Computed values

We ran TASK on O vacancy in the vicinity of the a-In2O3/a-HfO2 interface (distance to interface 2 = 3.0 Å, in a-HfO2, Hf coordination number 3) (remark: one site in one model; shallow levels aren't counted; a lower structure may be missing) and found that its lowest-formation-energy charge state across the whole amorphous In2O3 band gap is 2 e.